Calculated properties

r²SCAN+rVV10 on rescaled rev-vdW-DF2 geometries run on single Al_N substitutional defect in the first atomic layer of TiN(100), aluminum relaxes away from the ideal site (remark: the same calculation in rev-vdW-DF2 missed its lab check on pure metals) finished: E_sub(Al_N), references solid Al and gaseous NH3 − 3/2 H2 = 2.99 eV
r²SCAN run on Si_P-doped InAlP2 (P-4m2) at 6.25% site fraction, 1.4×10²¹ Si/cm³, ordered alloy phase, periodic dopants in the neutral charge state, undoped r2SCAN lattice vectors, spin-orbit effects omitted (remark: the same calculation in HSE06 missed its lab check) finished: hole optical mass from rigid-band filling of the pure host to the same carrier concentration = 0.694 m_e, unscreened intraband plasma energy ħω_p of the dopant-free host with the Fermi level rigidly shifted to the same hole density = 1.64 eV
ωB97M-V//ωB97X-D3(BJ) run on the gas-phase oxygen transfer Mo(EtCp)2 + N2O → MoO(EtCp)2 + N2 (remark: this method missed its lab check on activation energies; a far lower saddle may exist) finished: enthalpy of activation at 298 K (singlet pathway, from separated reactants) = -77.0 kJ mol⁻¹
r²SCAN run on amorphous phase of In-Ga-Zn-O with 5:1:6 cation stoichiometry, O atom (bonded to 1 In and 3 Zn at 1.93 to 2.16 Å) (the lower in coupling of 2 such), defect-free, melt-quenched sample 6 (remark: such values missed their lab check; a learned potential made the glass) finished: ¹⁷O quadrupole coupling C_Q (eQV_zz/h) = 1.63 MHz, ηQ = 0.80
PBEsol run on Cu diffusion in the Ru bulk (remark: the same calculation in r2SCAN missed its lab check) finished: Em(Cu_Ru–V_Ru) = 2.18 eV
ωB97X-D3(BJ) run on gas-phase TS for protolytic formation of Ta(CH3CH2O)(CH3)3Cl from Ta(CH3)3Cl2 and CH3CH2OH with release of HCl, singlet pathway finished: forming H–Cl bond length = 1.51 Å, MBO(H···Cl) for the bond being formed = 0.58
r²SCAN+rVV10 on r²SCAN geometries run on a-Si3N4 with F and NH (rearranged structure), one impact of a neutral 50 eV Ar atom, incident at 75° from the normal, on a line that passes 0.80 Å from H 0.7 Å above the top and 1.53 Å from N at the top, slab at 0 K (remark: not checked against measurements; a longer run might end differently; one trajectory, not a mean; a learned potential made the glass) finished: lasting change in total energy on going from the undisturbed target and free incident particle to the relaxed target plus any departed particles at rest = 2.81 eV
r²SCAN + transition-state theory with r²SCAN vibrations run on Si vacancy on the Si termination of C11b-phase WSi2(112), surface atoms displaced to the lowest-energy structure found in the as-cut cell (remark: this method missed its lab check on pure metals' adatoms; may depend on the cell's size; this form of the face wouldn't be stable in equilibrium) finished: log10 of the surface-defect hopping diffusivity in cm²/s at 300 °C, transverse to [11-1] = -5.0
DD-RSH-CAM run on B-niobium pentoxide [#15], Mo_{Nb} (remark: less sure for a partly filled d or f shell; a charge may not be stable) finished: (-1/-2) level's depth below the conduction band minimum = 1.00 eV, (-2/-3) level relative to the valence band maximum = 4.56 eV, (-2/-3) level's depth below the conduction band minimum = 0.25 eV
r²SCAN+rVV10 run on non-crystalline GeSe2, reaction Ge-Se + H2O → Ge-OH + H-Se of one molecule with one Ge-Se bond, at the top of the reaction barrier for one typical 2.4 Å bond, first shell of attacked Ge: 4 Se, of departing Se: 2 Ge, starting angle at Se 101° (remark: a learned potential made the glass; the highest of 2 saddles) finished: imaginary frequency ν‡ with the rest of the glass network frozen = 90 cm⁻¹, distance between the attacked Ge and the leaving Se = 3.19 Å, separation between the Ge under attack and the incoming molecule's O = 2.11 Å, d(O_molecule–H_transferred) = 0.99 Å, internuclear distance r from the migrating H to the leaving-group Se = 2.30 Å
transition-state theory on HSE06-D3(BJ)//r²SCAN+rVV10 run on α-cristobalite SiO2(101) with a single-silanol surface concentration of 4.9 × 10¹⁴ cm⁻², reaction O-Zr(NEtMe)3* + NH2 → O-Zr(NEtMe)2(NMeCHMe)* + NH3 (hydrogen abstraction by a radical; following O-H* + Zr(NEtMe)4 → O-Zr(NEtMe)3* + HNEtMe; the grafted Zr is bonded to one O and one OH of the surface), 1.63 nm² supercell (remark: not checked against measurements; depends by tenths of an eV on whether the radical is hydrogen-bonded; depends on whether the radical takes a hydrogen bond; the saddle may be that of another motion) finished: lg(r/s⁻¹) per vacant site for reaction from the gas phase at 100 °C and 1 Torr = 4.1, lg(r/s⁻¹) per vacant site for reaction from the gas phase at 200 °C and 1 Torr = 4.0, lg(r/s⁻¹) per vacant site for reaction from the gas phase at 300 °C and 1 Torr = 3.9, lg(r/s⁻¹) per vacant site for reaction from the gas phase at 400 °C and 1 Torr = 3.9
PBEsol on rescaled r²SCAN geometries run on hexagonal Ta5N6 [#193], migration of the oxygen interstitial (remark: not checked against measurements; the real crystal is probably full of vacancies, unlike this ideal one; a lower path may have been missed) finished: migration energy Em along [001] excluding zero-point energy = 1.81 eV, Em along [001] (incl. r2SCAN ZPE) = 1.76 eV
ωB97X-D3(BJ) run on the gas-phase oxidative addition RhCl(PF3) + H2S → RhH(SH)Cl(PF3) finished: ΔS_act at 298 K and 1 bar (triplet PES, separated reactants as reference) = -134.3 J/(mol K), ΔZPE‡ relative to separated reactants (triplet path) = -1.4 kJ mol⁻¹
r²SCAN+rVV10//rev-vdW-DF2 run on the reaction Al(CH3CH(CH2)CH3)3Br* → Al(CH3CH(CH2)CH3)2Br* + CH3CH(CH2)CH3* on Al-terminated D023-ZrAl3(110) (remark: the same calculation in rev-vdW-DF2 missed its lab check; only an estimate, as no saddle converged) finished: forward activation barrier from the adsorbed reactant = 0.36 eV
HSE06 on r²SCAN geometries run on non-crystalline In-Ga oxide of metal composition In:Ga = 1:1, O atom (bonded to 1 In and 2 Ga; 2.24 Å from the defect) at an O vacancy (charge +2; the missing O was bonded to 3 In and 1 Ga; nearest metals In at 2.4 Å, In at 2.5 Å, Ga at 2.7 Å, In at 2.7 Å and Ga at 3.2 Å) (remark: such values missed their lab check; a learned potential made the glass; the structure isn't a minimum in HSE06) finished: ¹⁷O quadrupole coupling C_Q (eQV_zz/h) = 4.97 MHz
r²SCAN+rVV10 run on bare Pnma-NiSi(010) (shortest cell edge along b), surface Ni atom (bonded to 4 Si, and to N of the adsorbate; 0.7 Å above the adsorbate-free surface's top heavy atom) beside intact adsorbed Ta(NtBu)(NEt2)3, areal coverage of 0.44 per square nanometer (remark: the thin slab distorts; the surface is metastable, as it has a lower form) finished: d_min(Ni–Si) = 2.28 Å, maximum Ni–Si bond length = 2.42 Å, d(Ni–N_ads) = 2.10 Å
r²SCAN+rVV10 run on non-crystalline Hf2Si2O5N2, reaction Hf-N + HCl → Hf-Cl + H-N of one molecule with one Hf-N bond, representative scissile bond of 2.41 Å, attacked Hf center bearing 5 O and 3 N, departing N bearing 2 Si and 2 Hf, angled 90°, 97° and 129° from that bond (remark: a learned potential made the glass) finished: theoretical Eg (Γ point, unreacted cell without the molecule) = 3.65 eV
HSE06 on r²SCAN geometries run on amorphous phase of In-Ga-Zn-O with 1:2:1 cation stoichiometry, Ga atom (neighbours O at 1.87, 1.88, 1.90 and 2.02 Å; nearest metal Zn at 2.83 Å; 1.85 Å from the defect) at an O vacancy with one H 3.7 Å away (charge 0; as H on metal; the missing O was bonded to 1 In and 2 Ga; the metals nearest to the vacant site are In at 1.7 Å, Ga at 1.8 Å, In at 2.7 Å, Ga at 2.8 Å and Ga at 3.2 Å) (remark: a learned potential made the glass; it may ionize in a larger cell; this form is never the stable one in HSE06) finished: local s spin magnetization inside the PAW sphere = 0.046 electrons, p spin population ρp inside the atom's PAW sphere = 0.043 electrons, net spin of d character in the atom's projector augmented-wave sphere = 0.013 electrons
TASK run on carbon substituting for oxygen together with added hydrogen near the amorphous HfO2/amorphous InGaZnO4 interface, depth in a-InGaZnO4 = 3.7 Å, relative to interface 2 (remark: one site in one model; the glass itself may hold the carrier; the passivant doesn't stay bonded at the defect; includes a wider rearrangement of the stack; its depth differs with its charge; the same calculation in HSE06 missed its lab check) finished: (+7/+5) charge transition level above the VBM of amorphous InGaZnO4 = 1.92 eV, (+5/+3) charge transition level above the VBM of amorphous InGaZnO4 = 2.45 eV
r²SCAN run on amorphous InGaZnO4 (cooled at 270 K/ps), O atom (bonded to 2 In and 1 Zn; 2.98 Å from the defect) at two interstitial H from a split H2 (charge 0; as one H on metal and a hydroxyl; the metals nearest to either H are Zn at 1.7 Å, In at 2.1 Å, Zn at 2.5 Å, Zn at 2.5 Å and In at 2.7 Å) (remark: such values missed their lab check; a learned potential made the glass) finished: ¹⁷O quadrupole coupling C_Q (eQV_zz/h) = 4.11 MHz, ηQ = 0.43
PBE0-D3(BJ)//ωB97X-D3(BJ) run on Cr(CO)4(PF3) → Cr(CO)4 + PF3 (gas phase) (remark: not checked against measurements) finished: bond strength (BDE, 0 K) = 1.63 eV
rev-vdW-DF2 run on step Ir(C8H12)* → Ir* + C8H12* on Ir(100), cod: 1,5-cyclooctadiene (remark: this method missed its lab check; a much lower path may exist; no saddle was found on the path) finished: E_max(proposed path) − E(adsorbed reactant) = 1.41 eV
r²SCAN run on amorphous In-Ga-Zn oxide (In:Ga:Zn = 2:1:2), Zn atom (bonded to 4 O at 1.88 to 2.04 Å), defect-free, quenched sample 5 (remark: such values missed their lab check; a learned potential made the glass) finished: zinc-67 quadrupolar coupling C_Q = 32.9 MHz, ηQ = 0.55
optB86b-vdW on r²SCAN geometries run on hexagonal zirconium diboride (ZrB2) [#191], vanadium on the zirconium site, chemical potentials bounded by the elemental phases or spontaneous vacancy formation, competing compounds not considered (remark: not checked against measurements; may not be converged with the cell's size) finished: defect formation energy of dissolved V, Zr-rich chemical potentials, bulk V reference = 1.89 eV, defect formation energy of dissolved V, B-rich chemical potentials, bulk V reference = -1.27 eV
r²SCAN with half a core hole run on amorphous Ga-Zn oxide (Ga:Zn = 1:2), O atom (neighbours Zn at 1.82 Å (which has 3 O), Zn at 1.93 Å (4 O), Zn at 1.95 Å (5 O); 3.61 Å from the defect) at an O vacancy (charge +2; the missing O was bonded to 2 Ga and 2 Zn; nearest metals Zn at 2.1 Å, Ga at 2.5 Å, Ga at 2.6 Å, Ga at 2.6 Å and Zn at 2.7 Å), 1 eV broadening, energy scale calibrated to ZnO's measured peak (remark: such values missed their lab check; a learned potential made the glass) finished: oxygen K-edge XAS onset (0.25 Mb cross-section threshold) = 531.29 eV, O K-edge absorption centroid position in the 528–548 eV window = 538.82 eV, location of the 1st of 4 maxima in the O K-edge absorption cross-section = 533.3 eV, energy of the 2nd of 4 peaks in the O K-edge XANES = 536.6 eV, photon energy at the 3rd of 4 O K-edge absorption maxima = 541.9 eV, energy of the 4th of 4 peaks in the oxygen K-edge X-ray absorption spectrum = 546.6 eV
r²SCAN molecular dynamics run on fluorinated monoclinic HfO2(001), with 7.6 bridging F per nm², then modified (added HF: 5.7 per nm²), recoil ejection of H2O from the surface, kick along the outward normal to the group H2O as a whole, which has 1 O-Hf bond to the surface and whose O lies 0.31 Å below the highest atom, 1.06 nm² cell at 0 K, one trajectory after a recoil of 1.552 eV (remark: may be off, as the trajectory didn't conserve energy well) finished: kinetic energy of the H2O centre-of-mass motion normal to the surface after 13.3 fs = 1.13 eV, kinetic energy of the H2O centre-of-mass motion normal to the surface after 29.8 fs = 0.69 eV, kinetic energy of the H2O centre-of-mass motion normal to the surface after 50.8 fs = 0.48 eV, kinetic energy of the H2O centre-of-mass motion normal to the surface after 73.3 fs = 0.36 eV, kinetic energy of the H2O centre-of-mass motion normal to the surface after 100.3 fs = 0.28 eV, kinetic energy of the H2O centre-of-mass motion normal to the surface after 130.3 fs = 0.24 eV
transition-state theory on rev-vdW-DF2//r²SCAN+rVV10 run on adsorbate-free W(110), reaction Et* → CH2=CH2* + H* (ligand's decomposition on a metal; following C2H6 → Et* + H), 1.13 nm² surface cell finished: common logarithm of the reaction rate constant over the barrier (s⁻¹) at T = 100 °C = 10.9, common logarithm of the reaction rate constant over the barrier (s⁻¹) at T = 200 °C = 11.3, common logarithm of the reaction rate constant over the barrier (s⁻¹) at T = 300 °C = 11.6, common logarithm of the reaction rate constant over the barrier (s⁻¹) at T = 400 °C = 11.8
harmonic transition-state theory on optB88-vdW//rev-vdW-DF2 run on reaction Ni(CH2CHCH2)(Cp)* → Ni(cyclo[CCHCHCHCH])(CH2CHCH2)* + H* on Ni-terminated δ-Ni2Si(100) (axes b < a < c) precovered with 3.8 Cl per nm², surface cell area 1.05 nm² (remark: the same calculation in rev-vdW-DF2 missed its lab check on clean surfaces' barriers; the layer rearranges into a higher form than its reference, and a lower one may exist; may be too fast, as any rise to the separated fragments isn't counted) finished: log10 kf(200 °C) in s⁻¹ = 0.1, log10 kf(300 °C) in s⁻¹ = 2.4, log10 kf(400 °C) in s⁻¹ = 4.0, log10 of the unblocked reaction probability per gas-surface encounter at 300 °C (no blocking by the layer) = 0.0
r²SCAN+rVV10//rev-vdW-DF2 run on SiH3Cl on the Sc/Si-terminated ScSi(010) surface (c < a < b setting) (remark: the same calculation in rev-vdW-DF2 missed its lab check; some starts fell apart, so it may be short-lived) finished: E_ads (negative if bound) = -1.30 eV, E_form (ref. SiH4(g), HCl(g), H2(g)) = -2.09 eV
r²SCAN+rVV10 run on amorphous GeO2, one He atom, at one cell's bottleneck, in a ring of 7 Ge and 7 O atoms, centred 2.27 Å from the nearest atom of the undisturbed glass, closest contact He to O 2.55 Å, at the transition state (remark: a learned potential made the glass) finished: q_Bader(He) = -0.02 e, maximum displacement d_max of any glass atom = 0.33 Å, deformation energy of the glass = 0.05 eV
PBEsol run on clean (110) surface of molybdenum, band of the antisymmetric deformation of CH3 bonded to O (2 modes per cell) at the reacting site before the step OMe* + H* → MeOH (earlier: MeOH dissociates at a bond to H), cell area 1.1 nm² (remark: such values missed their lab check in r2SCAN+rVV10) finished: intensity-weighted ⟨ν̃_harm⟩ = 1403 cm⁻¹
r²SCAN+rVV10//rev-vdW-DF2 run on Al(CH3CH(CH2)CH3)3 adsorbed on Al-terminated θ-CuAl2(001) precovered with 2.7 (Cp) per nm², surface cell area 1.83 nm² (remark: the same calculation in rev-vdW-DF2 missed its lab check on clean surfaces) finished: E_ads (negative if bound) = -1.34 eV